Calculated properties

Task: estimate the harmonic transition-state theory on RPBE//rev-vdW-DF2 result for the reaction Ni(cyclo[CCHCHCHCH])(Cp)* → Ni(Cp)* + cyclo[CCHCHCHCH]* on Ni-terminated δ-Ni2Si(100) (axes b < a < c) (remark: an adsorbate's ring lies on the surface, and has nearly left its metal).
Answer: log10 of the forward rate coefficient in s⁻¹ at 200 °C 7.5, log10 of the forward rate coefficient in s⁻¹ at 300 °C 8.4 and log10 of the forward rate coefficient in s⁻¹ at 400 °C 9.1

Q: What does r2SCAN give for Bi substituting for Cu at the Σ9 (221)[1-10] symmetric tilt grain boundary in fcc Cu (one Bi atom per 0.39 nm² of boundary, pulled along its normal at 0 K with the lateral lattice held, 80-site bicrystal 5.1 Å across at its narrowest with boundaries 12 Å apart, strain counted from the clean bicrystal's length, tension positive) (remark: not fully relaxed)?
A: The normal stress at 3% strain is -1.4 GPa, the normal stress at 15% strain is 6.8 GPa, the normal stress at 18% strain is 7.0 GPa and the normal stress at 21% strain is 4.6 GPa.